Computed values

## TeOF2 (P21), (001) surface, ending in F over Te
DFT (r2SCAN) results
displacement of surface fluorine atoms away from the middle of the slab: 0.06 Å

## (0 0 1)-oriented orthorhombic CrPZr surface (No. 62), Zr termination above P
DFT (r2SCAN) results
displacement of surface zirconium atoms away from the middle of the slab: -0.11 Å

## LaY7O12 (C2/c), (011) surface, ending in 3 O over 6 O
DFT (r2SCAN) results
displacement of surface oxygen atoms away from the middle of the slab: -0.13 Å

## neodymium orthoferrite (FeNdO3), (1 0 0) facet, 2 O termination above Nd
r2SCAN+U results
displacement of surface oxygen atoms away from the middle of the slab: -0.25 Å

## (1 1 0)-oriented β-AsCrO4 surface, O (out of 3 O) termination above 2 O (out of 3 O) and O
r2SCAN+U results
displacement of surface oxygen atoms away from the middle of the slab: -0.34 Å

## (1 0 0)-oriented tetragonal O3W surface (No. 130), half a plane of WO termination above O
DFT (r2SCAN) results
displacement of surface tungsten atoms away from the middle of the slab: -0.90 Å
displacement of surface oxygen atoms away from the middle of the slab: 0.78 Å

## (1 0 0)-oriented tetragonal BaN2Zr surface (No. 129), BaN2Zr termination above BaN2Zr
DFT (r2SCAN) results
displacement of surface barium atoms away from the middle of the slab: -0.09 Å
displacement of surface zirconium atoms away from the middle of the slab: -0.10 Å

## (1 0 0)-oriented monoclinic Cu3La4MoO12 surface (No. 11), O termination above Cu, MoO4 and 2 O
DFT (r2SCAN) results
displacement of surface oxygen atoms away from the middle of the slab: 0.01 Å

## (1 0 1)-oriented tetragonal Fe2Si2Tb surface (No. 139), half a plane of Tb termination above Fe
DFT (r2SCAN) results
displacement of surface terbium atoms away from the middle of the slab: -0.26 Å

## (0 1 0)-oriented monoclinic Er3FeSi3 surface (No. 12), Er3FeSi3 termination above Er3FeSi3
DFT (r2SCAN) results
displacement of surface erbium atoms away from the middle of the slab: -0.03 Å
displacement of surface silicon atoms away from the middle of the slab: -0.02 Å
displacement of surface iron atoms away from the middle of the slab: -0.11 Å

## (1 0 0)-oriented sulvanite-type Cu3TaTe4 surface, half a plane of Cu termination above 2 Te
r2SCAN+rVV10 results
displacement of surface copper atoms away from the middle of the slab: -0.38 Å

## (1 1 4)-oriented tetragonal ordered Ba0.0625Sr0.9375 surface (No. 123), BaSr15 termination above BaSr15
DFT (r2SCAN) results
displacement of surface barium atoms away from the middle of the slab: -0.04 Å